Calculated properties

crystal & case & method & result \\
\hline
gas-phase reaction SiH$_{2}$Cl$_{2}$ + (CH$_{3}$)$_{3}$CNH$_{2}$ → SiH$_{2}$ClNHC(CH$_{3}$)$_{3}$ + HCl & - & ωB97X-D3(BJ) & Si-N distance (new bond, first product) 1.70 Å; Mayer's bond order for the new silicon-nitrogen bond in the first-listed product 1.23; Hirshfeld charge of Si in the first product 0.36 e; new H–Cl bond length in the second product 1.28 Å; Mayer bond order (MBO) of the newly formed H–Cl bond in the second product 0.99 \\
fourth transition state in the aqueous cleavage of the Si-N bond of Si(NH2)F2-NHSiH3 (a cluster model of silicon nitride) by acid hydrolysis with H3O⁺ & 3 further explicit waters, etchant at 1 mol/L, associative path; at this point: Si-O forms & B3LYP-D4/C-PCM & Si–N distance to the leaving group 1.934 Å; modulus of the imaginary frequency ω$_{i}$ 80 cm-1; Si···O distance for the bond being formed 2.777 Å; angle between the forming bond and the leaving-group bond 83 degrees \\
seventh intermediate in the aqueous cleavage of the Si-N bond of Si(NH2)3-NHSi(OH)3 (a cluster model of silicon nitride) by water (helped by H3PO4) & 3 further explicit waters, etchant at 1 mol/L, associative path; at this point: adduct & B3LYP-D4/C-PCM & Si–N distance to the leaving group 1.745 Å; interatomic distance between Si and O in the new bond 1.680 Å; ∠(new ligand–central atom–leaving group) 116 degrees \\
fourth transition state in the aqueous cleavage of the Si-N bond of SiF3-NH2 (a cluster model of silicon nitride) by HF2⁻ & 3 further explicit waters, etchant at 1 mol/L, associative path; at this point: Si-N breaks and H transfer & B3LYP-D4/C-PCM & Si–N distance to the leaving group 3.137 Å; modulus of the imaginary frequency ω$_{i}$ 115 cm-1 \\
the second transition state in the aqueous cleavage of the Si-N bond of Si(NH2)2(OH)-N(SiH3)2 (a cluster model of silicon nitride) by HF2⁻ & 3 further explicit waters, etchant at 1 mol/L, associative path; at this point: 2 H transfers & B3LYP-D4/C-PCM & Si–N distance to the leaving group 1.778 Å; modulus of the imaginary frequency ω$_{i}$ 654 cm-1 \\
the third intermediate in the aqueous cleavage of the Si-N bond of SiF3-NHSiH3 (a cluster model of silicon nitride) by HF with HCl & 3 further explicit waters, etchant at 1 mol/L, its parts already together, associative path; at this point: adduct & B3LYP-D4/C-PCM & Si–N distance to the leaving group 1.943 Å; interatomic distance between Si and O in the new bond 1.906 Å; ∠(new ligand–central atom–leaving group) 88 degrees \\
second intermediate in the aqueous cleavage of the Si-N bond of Si(NHSiH3)3-NH2 (a cluster model of silicon nitride) by HF with H3PO4 & 3 further explicit waters, etchant at 1 mol/L, its parts already together, associative path; at this point: adduct & B3LYP-D4/C-PCM & Si–N distance to the leaving group 2.024 Å; interatomic distance between Si and O in the new bond 1.768 Å; ∠(new ligand–central atom–leaving group) 177 degrees \\
first intermediate in the aqueous cleavage of the Si-N bond of SiH2(NH2)-NHSiH3 (a cluster model of hydrogen-rich nitride or polysilazane) by water (helped by H3PO4) & 3 further explicit waters, etchant at 1 mol/L, associative path; at this point: adduct & B3LYP-D4/C-PCM & Si–N distance to the leaving group 1.732 Å; interatomic distance between Si and O in the new bond 1.853 Å; ∠(new ligand–central atom–leaving group) 91 degrees \\
the second transition state in the aqueous cleavage of the Si-N bond of Si(NH2)3-NHSi(NH2)3 (a cluster model of silicon nitride) by HF with H3O⁺ & 3 further explicit waters, etchant at 1 mol/L, its parts already together, associative path; at this point: H transfer & B3LYP-D4/C-PCM & Si–N distance to the leaving group 1.732 Å; modulus of the imaginary frequency ω$_{i}$ 464 cm-1 \\
TS1 of Si-N scission by HF(aq) (silicon nitride modeled as the cluster Si(OH)$_{3}$-NH$_{2}$) & 3 further explicit waters, etchant at 1 mol/L, associative path; at this point: Si-F forms & B3LYP-D4/C-PCM & Si–N distance to the leaving group 1.861 Å; modulus of the imaginary frequency ω$_{i}$ 92 cm-1; Si···F distance for the bond being formed 2.470 Å; angle between the forming bond and the leaving-group bond 180 degrees \\
reactant complex of the gas-phase reaction Zr(N(CH3)2)4 + SiH(NH2)3 → ZrH(N(CH3)2)3 + Si(NH2)3(N(CH3)2) & singlet; second reactant: a molecular model of a hydride on nitride; surface modeled: silicon nitride & ωB97X-D3(BJ) & d(Si–N) for the bond formed by the reaction 3.27 Å; Mayer bond order for the silicon–nitrogen bond established in the course of the reaction 0.02 \\
third intermediate in the aqueous cleavage of the Si-N bond of Si(NH2)3-NHSi(OH)3 (a cluster model of silicon nitride) by HF2⁻ & 3 further explicit waters, etchant at 1 mol/L, associative path; at this point: adduct & B3LYP-D4/C-PCM & Si–N distance to the leaving group 2.083 Å; interatomic distance between Si and F in the new bond 1.717 Å; ∠(new ligand–central atom–leaving group) 179 degrees \\
third transition state in the aqueous cleavage of the Si-N bond of SiF2-NH in the ring SiF2NH(SiH2NH)2 (a cluster model of silicon nitride) by acid hydrolysis with H3O⁺ & 3 further explicit waters, etchant at 1 mol/L, associative path; at this point: 2 H transfers & B3LYP-D4/C-PCM & Si–N distance to the leaving group 1.823 Å; modulus of the imaginary frequency ω$_{i}$ 922 cm-1 \\
the intermediate in the aqueous cleavage of the Si-N bond of Si(OSiH3)3-NHSiH3 (a cluster model of silicon oxynitride) by HF with H3O⁺ & 3 further explicit waters, etchant at 1 mol/L, its parts already together, associative path; at this point: adduct & B3LYP-D4/C-PCM & Si–N distance to the leaving group 1.964 Å; interatomic distance between Si and F in the new bond 1.720 Å; ∠(new ligand–central atom–leaving group) 179 degrees \\
first intermediate in the aqueous cleavage of the Si-N bond of Si(NH2)2(OH)-NHSiH3 (a cluster model of silicon nitride) by water (helped by H2PO4⁻) & 3 further explicit waters, etchant at 1 mol/L, associative path; at this point: adduct & B3LYP-D4/C-PCM & Si–N distance to the leaving group 1.736 Å \\
TS1 of Si-N scission by HCl(aq) (silicon nitride modeled as the cluster Si(NHSiH$_{3}$)$_{2}$(OH)-NHSiH$_{3}$) & 3 further explicit waters, etchant at 1 mol/L, its parts already together, associative path; at this point: Si-Cl forms & B3LYP-D4/C-PCM & Si–N distance to the leaving group 1.903 Å; modulus of the imaginary frequency ω$_{i}$ 57 cm-1; Si···Cl distance for the bond being formed 2.702 Å; angle between the forming bond and the leaving-group bond 177 degrees \\
seventh intermediate in the aqueous cleavage of the Si-N bond of Si(NH2)2F-NHSiH3 (a cluster model of silicon nitride) by NH2OH (by its O) & 3 further explicit waters, etchant at 1 mol/L, associative path; at this point: adduct & B3LYP-D4/C-PCM & Si–N distance to the leaving group 2.039 Å \\
fifth intermediate in the aqueous cleavage of the Si-N bond of Si(NHSiH3)2F-NHSiH3 (a cluster model of silicon nitride) by HF with HCl & 3 further explicit waters, etchant at 1 mol/L, its parts already together, associative path; at this point: adduct & B3LYP-D4/C-PCM & Si–N distance to the leaving group 1.954 Å; interatomic distance between Si and O in the new bond 1.716 Å; ∠(new ligand–central atom–leaving group) 91 degrees \\
the first transition state in the aqueous cleavage of the Si-N bond of Si(OH)2-NH in the ring Si(OH)2NH(SiH2NH)3 (a cluster model of silicon nitride) by acid hydrolysis with H3O⁺ & 3 further explicit waters, etchant at 1 mol/L, associative path; at this point: Si-O forms & B3LYP-D4/C-PCM & Si–N distance to the leaving group 1.887 Å; modulus of the imaginary frequency ω$_{i}$ 121 cm-1; Si···O distance for the bond being formed 2.346 Å; angle between the forming bond and the leaving-group bond 175 degrees \\
the sixth intermediate in the aqueous cleavage of the Si-N bond of SiF3-NHSiH3 (a cluster model of silicon nitride) by water (helped by H2PO4⁻) & 3 further explicit waters, etchant at 1 mol/L, associative path; at this point: adduct & B3LYP-D4/C-PCM & Si–N distance to the leaving group 1.978 Å \\
the reactant complex of the gas-phase reaction Si(CH3)3(NHSi(CH3)3) + Si(OH)(OSiH3)3 → Si(OH)(CH3)3 + Si(CH3)3(NHSi(OSiH3)3) & singlet; second reactant: a molecular model of a lone silanol; surface modeled: silica & ωB97X-D3(BJ) & scissile Si–N bond distance 1.75 Å; MBO of the Si–N bond that breaks in the reaction 0.97; scissile Si–O bond distance 1.62 Å; MBO of the Si–O bond that breaks in the reaction 1.31; d(Si–O) for the bond formed by the reaction 3.57 Å; Mayer bond order for the silicon–oxygen bond established in the course of the reaction 0.00 \\
second transition state for H$_{3}$PO$_{4}$-assisted hydrolysis of the Si–N bond in the silicon nitride cluster model Si(NH$_{2}$)F$_{2}$-N(SiH$_{3}$)$_{2}$ in aqueous solution & 3 further explicit waters, etchant at 1 mol/L, associative path; at this point: H transfer & B3LYP-D4/C-PCM & Si–N distance to the leaving group 1.737 Å; modulus of the imaginary frequency ω$_{i}$ 170 cm-1 \\
second transition state in the aqueous cleavage of the Si-N bond of Si(OH)3-NH2 (a cluster model of silicon nitride) by water & 3 further explicit waters, in pure water, associative path; at this point: Si-N breaks & B3LYP-D4/C-PCM & Si–N distance to the leaving group 2.503 Å; modulus of the imaginary frequency ω$_{i}$ 157 cm-1 \\
the fourth transition state in the aqueous cleavage of the Si-N bond of Si(NH2)3-NHSiH3 (a cluster model of silicon nitride) by two HF & 3 further explicit waters, etchant at 1 mol/L, its parts already together, associative path; at this point: H transfer & B3LYP-D4/C-PCM & Si–N distance to the leaving group 1.906 Å; modulus of the imaginary frequency ω$_{i}$ 652 cm-1 \\